Computed values

RPBE-D3(0) on r²SCAN+rVV10 geometries predicts that a lone N2 molecule on free-standing graphene with a one-ring nanopore of six missing atoms (remark: r2SCAN+rVV10 missed its lab check on the few such cases measured; one such state, which may not be the lowest) has an energy relative to the free gas when chemisorbed of -3.25 eV. r²SCAN+rVV10 predicts that one Ne atom on free-standing monolayer 1H-WS2 with a vacancy of one W and three of its S neighbours (cut from the upper face) (remark: r2SCAN+rVV10 missed its lab check on the few such cases measured; the defect has reconstructed, with an atom moved to another site) has a permeation transition-state energy relative to the gas phase of 2.53 eV, an E_ads,phys (upper side, < 0 if bound) of -0.073 eV, an adsorption energy (in its physisorption well on the way out below, negative if bound) of -0.095 eV and an energy barrier for transmission through the membrane from the physisorbed state on the upper side of 2.60 eV. HSE06-D3(BJ) on r²SCAN+rVV10 geometries gives one argon atom on suspended defect-free monolayer 1H-WSe2 (remark: r2SCAN+rVV10 missed its lab check on the few such cases measured; bonds of the sheet break open; new bonds form within the sheet) an intrapore well energy relative to the isolated guest of 9.82 eV. rev-vdW-DF2 on r²SCAN+rVV10 geometries gives one Ar atom on free-standing graphene with a divacancy (remark: r2SCAN+rVV10 missed its lab check on the few such cases measured; bonds of the sheet break open; the top is a crossing of two spin states, not a saddle; the spin crossing may be too high; partly strain, at r2SCAN+rVV10's lattice constant) a permeation transition-state energy relative to the gas phase of 7.44 eV and a diffusion barrier through the sheet, starting from the physisorption site of 7.54 eV.